half-Heusler ScAuSn
functional: r²SCAN+rVV10
bulk elastic modulus: 105 GPa

Sr4Zr3TiO12 [P21]
functional: r2SCAN
self-trapping energy of the electron polaron: 0.60 eV
self-trapped electron level depth: 1.54 eV
small electron polaron binding energy on a metal or metalloid site: 0.60 eV

Cs3BaEu4Mo8O32 [F222]
functional: HSE06
calculated VBM–CBM gap: 0.0 eV

LiTi3Te6 [P-3m1]
functional: r²SCAN+rVV10
volume: 26 Å³/atom

BaCaTi2O6 [P4/mmm]
functional: HSE06
net magnetization: 0.0 μB per atom

Zr3N2 [R-3c], (11-20) surface
functional: r2SCAN
vacuum work function: 3.3 eV

Rb2SeCl4 [I4/mmm], (112) surface
functional: r2SCAN
γ_surf: 0.1 J/m²

ordered Hg0.25Cd0.75S [P-43m], Na incorporated on the Hg sublattice
functional: the study of a defect (r²SCAN+rVV10, against HSE06's band edges, with one trapped carrier's self-interaction removed)
formation energy of the defect with the Fermi level at mid-gap, under growth conditions that favour it: 0.72 eV

Zr5Al3N [P63/mcm], (10-10) surface
functional: PBEsol
γ_surf: 1.8 J/m²

BiICl2 [C2/m]
functional: r²SCAN+rVV10
density ρ: 4.79 g cm⁻³
energy above the lowest-energy combination of other phases: 24 meV/atom
atomisation energy per atom: 2.62 eV/atom

Rh2CdGe [Fm-3m]
functional: r2SCAN
volume: 15 Å³/atom

GeSeS [I212121]
functional: r²SCAN+rVV10
density ρ: 4.04 g cm⁻³
energy above the lowest-energy combination of other phases: 4 meV/atom
atomisation energy per atom: 3.63 eV/atom
experiment: GeSeS (β): density = 3.6 g/cm³ (after shock compression)

LiNiCoS4 [Imma], no spin
functional: r2SCAN
ΔE_f: -0.7 eV/atom

GaSnO2 [R-3m], (01-12) surface
functional: r2SCAN
remark: on (01−12), next to Ga and O
E_a(H2(g) dissociative adsorption, r2SCAN): 0.775 eV
energy of the H2 dissociation transition state with the r2SCAN functional: 0.78 eV

RbSnF3 [R-3]
functional: rev-vdW-DF2
density ρ: 4.11 g cm⁻³
energy above the lowest-energy combination of other phases: 19 meV/atom

AlB2-type MnB2
functional: r2SCAN
ΔE_f: -0.3 eV/atom
experiment: formation enthalpy = -94.2 kJ/mol, or -0.325 eV/atom (298 K)